Formula; Space group; Method; Remark; Enthalpy of mixing ΔH_mix from the Fm3̄m end members Mg₂Ge and Ba₂Ge [meV atom⁻¹]
cubic Ba3 Ge4 Mg5; P4̄3m; DFT-LDA; doubtful: the cell and its end members may not have kept one structure; 77.95